{"formula": "niobium boride Nb2B", "sg": "#140", "xc": "r2SCAN", "net spin moment [Bohr magnetons per atom]": 0.00}
{"formula": "In8Ge7O28C", "sg": "#6", "xc": "r2SCAN", "net spin moment [Bohr magnetons per atom]": 0.00}
{"formula": "calcium palladium antimonide Ca2Pd2Sb", "sg": "#43", "xc": "r2SCAN", "net spin moment [Bohr magnetons per atom]": 0.00}
{"formula": "rhombohedral TaBiBa2O6", "xc": "HSE06", "net spin moment [Bohr magnetons per atom]": 0.00}
{"formula": "ordered NaAlSiTeSe2.5S0.5", "sg": "#1", "xc": "r²SCAN+rVV10", "net spin moment [Bohr magnetons per atom]": 0.00}
{"formula": "Ca6Au5Sb", "sg": "Immm", "xc": "r2SCAN", "net spin moment [Bohr magnetons per atom]": 0.00}
{"formula": "TiAlLaBaO6", "sg": "#129", "xc": "r2SCAN", "net spin moment [Bohr magnetons per atom]": 0.00}
{"formula": "CdBi2GeS6", "sg": "#31", "xc": "r²SCAN+rVV10", "net spin moment [Bohr magnetons per atom]": 0.00}
{"formula": "lanthanum yttrium oxide La5Y3O12", "sg": "#24", "xc": "HSE06", "net spin moment [Bohr magnetons per atom]": 0.00}
{"formula": "Nb2SiC", "sg": "#194", "xc": "r2SCAN", "net spin moment [Bohr magnetons per atom]": 0.00}
{"formula": "Ag3K2Cs7As2I6", "sg": "#166", "xc": "r²SCAN+rVV10", "net spin moment [Bohr magnetons per atom]": 0.00}
{"formula": "B6TeO12", "sg": "#148", "xc": "r2SCAN", "net spin moment [Bohr magnetons per atom]": 0.00}
{"formula": "zinc selenide ZnSe", "sg": "#143", "xc": "r²SCAN+rVV10", "net spin moment [Bohr magnetons per atom]": 0.00}
{"formula": "intermetallic RbPd2", "sg": "#227", "xc": "r2SCAN", "net spin moment [Bohr magnetons per atom]": 0.00}
{"formula": "FeCr7N16", "sg": "P-6m2", "xc": "r²SCANh", "net spin moment [Bohr magnetons per atom]": 0.08}
{"formula": "gallium sulfide Ga2S3", "sg": "#165", "xc": "r²SCAN+rVV10", "net spin moment [Bohr magnetons per atom]": 0.00}
{"formula": "thallium calcium indium telluride TlCa3InTe4", "sg": "#129", "xc": "r2SCAN", "net spin moment [Bohr magnetons per atom]": 0.00}
{"formula": "yttrium scandium rhodium telluride YScRh2Te2", "sg": "#31", "xc": "r²SCAN+rVV10", "net spin moment [Bohr magnetons per atom]": 0.00}
{"formula": "Al5SbSi2Te4", "sg": "#12", "xc": "r²SCAN+D4", "net spin moment [Bohr magnetons per atom]": 0.00}
{"formula": "calcium arsenide Ca2As", "sg": "#139", "xc": "r²SCAN+rVV10", "net spin moment [Bohr magnetons per atom]": 0.00}
{"formula": "HfRbAsSe", "sg": "#59", "xc": "r2SCAN", "net spin moment [Bohr magnetons per atom]": 0.00}
{"formula": "Fe6LaCaBa4O16", "sg": "#123", "xc": "r²SCAN+U", "net spin moment [Bohr magnetons per atom]": 0.00}
{"formula": "ThSc2CsAsTe3", "sg": "#164", "xc": "r2SCAN", "net spin moment [Bohr magnetons per atom]": 0.00}
{"formula": "Cs2CuNbTe4", "sg": "C2", "xc": "r2SCAN", "net spin moment [Bohr magnetons per atom]": 0.00}